With r2SCAN, we obtain for a self-trapped electron in monoclinic strontium copper indium sulfide SrCuInS3 in P21/m an Ec − Et of 0.60 eV and a structural distortion energy ΔE_dist of 0.60 eV.
With r2SCAN, we obtain for a self-trapped electron in Cu2GaBS4 in I-4 an Ec − Et of 0.56 eV and a structural distortion energy ΔE_dist of 0.56 eV.